DFT results

LuPd(100) [Pm-3m] on top of Cu2ZnGeSe4(001) [I-42m] / r2SCAN+rVV10 (remark: this method failed a lab check: work of separation) / work of interfacial separation: 2.90 J/m2
WS2(0001) [P63/mmc] on top of SnO2(101) [P42/mnm] / r2SCAN+rVV10 / work of interfacial separation: 0.446 J/m2 / shortest nearest-neighbor distance across the interface: 2.90 Å / potential step due to the interface dipole: -0.642 eV